{"compound": "amorphous In-Ga-O with In:Ga = 3:1", "system": "In atom (bonded to 5 O; 3.79 Å from the defect) at interstitial H (charge +1; as a hydroxyl; nearest metals Ga at 2.5 Å, In at 2.7 Å, Ga at 2.9 Å, Ga at 3.2 Å and In at 3.2 Å)", "method": "r²SCAN", "remark": "such values missed their lab check, which had only other elements; a learned potential made the glass", "quadrupole coupling constant C_Q of ¹¹⁵In [MHz]": -163, "electric field gradient asymmetry parameter": 0.42}
{"compound": "the reaction ScCp2Cl* + AlH(CH3)2* → ScCp2* + AlH(CH3)2Cl* on Al/Sc-terminated Al3Sc(111)", "method": "optB88-vdW//rev-vdW-DF2", "remark": "this method puts whole depositions too far uphill", "reaction energy relative to isolated adsorbed species, without coadsorbate interactions [eV]": 0.12}
{"compound": "HfO2:Ba (Pca2₁, 3.12% cation-site substitution, 1.56% of O sites vacant for charge balance)", "system": "Hf31BaO63 SQS (one configuration), (111) film strained biaxially by -2%, collective polarization reversal, o-t-o path", "method": "r2SCAN+rVV10", "remark": "this method missed its lab check; the tetragonal structure is no minimum here, so the path may pass by others; real films switch at far lower fields", "E_c,int from the path's maximum slope, forward direction [MV/cm]": 19.2, "ideal coercive field from the steepest point of the switching energy profile, backward [MV/cm]": 10.0}
{"compound": "initially bare anatase TiO2(101), after replacing 1.7 O per nm² by S", "system": "in-plane supercell area: 1.16 nm2", "method": "r2SCAN+rVV10", "mean net atomic charge (Bader) before modification, surface Ti that gains 1 added S neighbors [e]": 2.31, "final-state mean Bader charge of surface titanium bonded to 1 added S [e]": 2.21, "mean d(Ti–O) of intact back bonds, pre-modification, surface Ti receiving 1 added S [Å]": 1.971, "mean bond distance from surface Ti carrying 1 added S to its back-bonded O neighbors, intact bonds, after modification [Å]": 1.954}
{"compound": "TiN(111) with a complete NH monolayer at the would-be N positions", "system": "N atom (in C6H18HfN3; bonded to 2 C and Hf; accepting an H bond from N; one of 3 alike) of the adsorbed product of the step N-H* + Hf(NMe2)4 → N-Hf(NMe2)3* + HNMe2, surface coverage 1.08 nm⁻²", "method": "r2SCAN ΔSCF on r2SCAN+rVV10 geometries", "remark": "not checked against measurements; an idealized termination; the product may have lower forms", "N 1s XPS binding energy shift due to initial-state effects, relative to N attached to 2 C and Hf in TDMAH vapor, with the surface's pre-adsorption work function added [eV]": -1.10}
{"compound": "peroxide defect formed by hole self-trapping (charge state +2) in a-Ga2O3", "system": "on atoms within a few Å of an O site at the top of the valence band, originally bonded to Ga at 1.84 Å, Ga at 1.90 Å", "method": "DD-PBE0", "remark": "a learned potential made the glass; not checked against measurements, and a related check on crystals missed; one site in one model; includes a lasting rearrangement of the glass", "(0/2+) thermodynamic transition level below the conduction band edge [eV]": 2.93, "(0/2+) thermodynamic transition level above the valence band edge [eV]": 1.80}
{"compound": "4H-SiC", "space_group": "P63mc", "system": "Pd on Si's site, on the hexagonal site of Si, net spin 2 μB at charge 0 and 3 μB at charge -1", "method": "HISS", "remark": "such values missed their lab check", "Franck–Condon energy E_FC in final charge state 0, from the ground-state geometry of initial charge state -1 [eV]": 0.30, "S_HR in charge state 0, from the geometry of charge state -1": 4.2, "effective phonon energy ħΩ in charge state 0, along the 0/-1 configuration coordinate [meV]": 63, "Franck–Condon energy E_FC in final charge state -1, from the ground-state geometry of initial charge state 0 [eV]": 0.32, "S_HR in charge state -1, from the geometry of charge state 0": 4.3, "effective phonon energy ħΩ in charge state -1, along the 0/-1 configuration coordinate [meV]": 66}
{"compound": "aqueous conversion of [Cd(H2PO4)(H2O)5]⁺ (octahedral, singlet, ligand bound by 1 phosphoryl O, protonated at phosphoryl O ×2) to [Cd(H2PO4)(H2O)4]⁺ (octahedral, singlet, ligand bound by 2 phosphoryl O, protonated at phosphoryl O ×2)", "system": "balanced by liquid water; ligand, in any protonation state: phosphate", "method": "PBE0-D3(BJ)/SMD//B3LYP-D4 with no outer waters", "remark": "not checked against measurements", "standard Gibbs energy change at 25 °C [kJ mol⁻¹]": 9.1}
{"compound": "AgAuCd2", "space_group": "Fm-3m", "method": "r²SCAN", "remark": "the lattice has imaginary phonons at 295 K in one or more functionals", "cell length a [Å]": 6.692, "observed": "a = 6.646 Å (Heusler, 24.82 Ag, 25.11 Au, 50.07 at.% Cd)"}
{"compound": "amorphous GeSe2", "system": "reaction Se-Se + HF → Se-F + H-Se of one molecule with one Se-Se bond, at the bond with the lowest transition state found", "method": "r2SCAN+rVV10", "remark": "barely checked against measurements; a learned potential made the glass; probably about 0.2 eV too low, to judge by coupled cluster on molecules", "ΔE‡ relative to the molecule's lowest minimum beside the bond [eV]": 1.42}
{"compound": "hydroxylated monoclinic HfO2(-111), with 2.3 terminal OH and 2.3 bridging OH per nm²", "system": "surface Hf atom (bonded to 6 O, and to N of the adsorbate; 1.5 Å below the adsorbate-free surface's top heavy atom) beside intact adsorbed SiMe2(NMe2)2, coverage 0.76 per nm²", "method": "r2SCAN ΔSCF on r2SCAN+rVV10 geometries", "remark": "its lab check passed, but had no case like this; less sure for a transition metal in a compound", "ΔBE(Hf 4f7/2) vs. the substrate peak [eV]": 0.24, "Hf 4f7/2 XPS shift due to initial-state effects, measured from the substrate's own peak [eV]": 0.23, "relaxation contribution to the Hf 4f7/2 chemical shift with respect to the substrate peak [eV]": 0.01}
{"compound": "amorphous 1:3:6 indium-gallium-zinc oxide", "system": "O atom (bonded to 1 Ga and 2 Zn; 3.05 Å from the defect) at an O vacancy (charge +2; the missing O was bonded to 1 Ga and 2 Zn; nearest metals Zn at 1.9 Å, Ga at 2.4 Å, Zn at 2.5 Å, Ga at 2.8 Å and Zn at 3.6 Å)", "method": "r²SCAN", "remark": "not checked against measurements; a learned potential made the glass; without the cell's charged background, about 0.2 eV higher per unit of positive charge; with the core hole its sign may differ", "initial-state O 1s core-level binding energy shift relative to the O average in the defect-free film [eV]": -0.41, "ΔE_B(O 1s, initial state) with respect to the same site in the defect-free cell [eV]": 0.20}
{"compound": "OSG network (SiCOH) of composition Si27C18O45H54 with 1.5 silicon atoms per CH3 group", "system": "one CH4 molecule, at rest in the lowest-energy site of one cell, centered 2.68 Å from the nearest atom of the pristine glass, shortest H–H contact 2.36 Å", "method": "r2SCAN+rVV10", "remark": "the glass is a bond-switching model", "molecular Bader charge [e]": 0.00, "longest intramolecular bond length [Å]": 1.092, "maximum host-atom displacement [Å]": 0.21, "energy cost of deforming the glass [eV]": 0.02}
{"compound": "hydroxylated (0001) surface of α-Al2O3 at a bridging OH coverage of 15.3 nm⁻²", "system": "band of the O-H stretch of OH bonded to two Al (the lower in wavenumber of 2 such; one mode per cell) at the reacting site before the step O-H* + SiCl4 → O-SiCl3* + HCl, slab model with a cell area of 1.4 nm²", "method": "rev-vdW-DF2", "remark": "such values missed their lab check in r2SCAN+rVV10", "harmonic vibrational frequency [cm^-1]": 3672}
{"compound": "Cl2(ads) on a-SiO2, Si-CH3 site density 4.1 /nm²", "system": "not dissociated, surface concentration 0.69E14 cm-2", "method": "rev-vdW-DF2//r2SCAN+rVV10", "remark": "not checked against measurements; one small patch, and a learned potential made the glass; at best metastable, as a reacted form is lower in r2SCAN+rVV10", "E_slab+ads − E_slab − E_ads,free [eV]": -0.35}
{"compound": "ZrO2:Be (Pca2₁, 6.25% cation-site substitution, 3.12% of O sites vacant for charge balance)", "system": "stress-free, Zr30Be2O62 SQS supercell, one configuration", "method": "HSE", "tr(ε^S)/3 (static, relative)": 22.9, "ε_11^S (static, a = long axis)": 20.0, "static dielectric constant along b at fixed strain": 24.2, "static dielectric tensor component ε_33 at fixed strain, with 3 along the polar axis c": 24.6}
{"compound": "Σ53 (720)[001] symmetric tilt grain boundary in fcc Rh", "method": "r²SCAN", "distance from the center of the largest interstitial hole to the nearest nucleus [Å]": 2.17}
{"compound": "amorphous 4:2:3 indium-gallium-zinc oxide", "system": "O atom (bonded to 1 In, 1 Ga and 1 Zn; 3.36 Å from the defect) at interstitial H (charge -1; as a hydroxyl; nearest metals Zn at 2.7 Å, Ga at 2.7 Å, Zn at 2.7 Å, In at 2.8 Å and In at 3.0 Å)", "method": "r²SCAN", "remark": "not checked against measurements; a learned potential made the glass; metals trap two of the electrons, and in HSE06 such forms are almost never as stable as charge +1; includes a lasting rearrangement of the glass; without the cell's charged background, about 0.2 eV higher per unit of positive charge; with the core hole its sign may differ", "initial-state O 1s core-level binding energy shift relative to the O average in the defect-free film [eV]": -0.16, "ΔE_B(O 1s, initial state) with respect to the same site in the defect-free cell [eV]": 0.30}
{"compound": "the gas-phase dissociative ionization e⁻ + iPrOH → (CH3)2COH⁺ + H + 2 e⁻", "system": "parent molecule: isopropanol", "method": "CCSD(T)//ωB97X-D3(BJ)", "thermochemical threshold E_th(0 K) [eV]": 10.16}
{"compound": "Si2Cl6/δ-Ni2Si(100) (Ni-terminated, axes b < a < c)", "method": "detailed balance with unit sticking on rev-vdW-DF2", "remark": "this method missed its lab check on binding energies", "log₁₀ of the desorption rate coefficient in s⁻¹ at 200 °C": 6.4, "log₁₀ of the desorption rate coefficient in s⁻¹ at 300 °C": 8.3, "log₁₀ of the desorption rate coefficient in s⁻¹ at 400 °C": 9.5}
{"compound": "the reaction CH2CO* → CHCO* + H* on W(110)", "method": "harmonic transition-state theory on RPBE//rev-vdW-DF2", "lg(k_fwd/s⁻¹) at 200 °C": 9.3, "lg(k_fwd/s⁻¹) at 300 °C": 10.0, "lg(k_fwd/s⁻¹) at 400 °C": 10.5, "log10 k_b (s⁻¹ per site, unit coverages) at 300 °C": 2.2, "log10 of the reactive sticking probability at 300 °C": 0.0}
{"compound": "gaseous TiH2", "system": "name: titanium dihydride", "method": "binary-encounter-Bethe (BEB) theory on Hartree-Fock orbitals with an ωB97M-V threshold", "remark": "not checked against measurements; Hartree-Fock's electronic state may differ from DFT's", "electron-impact total ionization cross section (TICS) at 8 eV [Å²]": 0.0300, "electron-impact total ionization cross section (TICS) at 10 eV [Å²]": 0.271, "electron-impact total ionization cross section (TICS) at 12 eV [Å²]": 0.921, "electron-impact total ionization cross section (TICS) at 15 eV [Å²]": 2.04, "electron-impact total ionization cross section (TICS) at 20 eV [Å²]": 3.38, "electron-impact total ionization cross section (TICS) at 30 eV [Å²]": 4.75}
{"compound": "hexagonal BN", "system": "carbon on the boron site (C_B), at the measured lattice, charge 0, spin 1/2, about C3v symmetry, nucleus: N with 1 C at 1.41 Å and 2 B at 1.45 Å, 1.41 Å from the atom with the most spin, mean of 3 alike", "method": "HSE", "¹⁴N Fermi contact hyperfine constant [MHz]": -4.99, "b(¹⁴N) in A∥ = a + 2b [MHz]": 1.64, "quadrupolar coupling constant C_Q for nitrogen-14 [MHz]": 2.32, "asymmetry parameter η": 0.28, "integrated spin magnetization in the atom's Voronoi volume [electrons]": 0.031, "atomic s spin population ρ_s (PAW sphere) [electrons]": -0.002}
{"compound": "bixbyite In2O3", "system": "gallium–oxygen complex (Ga_In–O_i), charge +2, on the In site with 6 O at 2.13 to 2.23 Å, atom: In with 6 O at 2.10 to 2.59 Å, 3.5 Å from the defect", "method": "PBEsol ΔSCF on r2SCAN geometries", "remark": "such values missed their lab check, which had only other elements", "In 3d XPS chemical shift vs. the equivalent site in the defect-free crystal [eV]": 0.91, "In 3d core-level binding energy shift relative to the average over In sites in the perfect crystal [eV]": 0.92}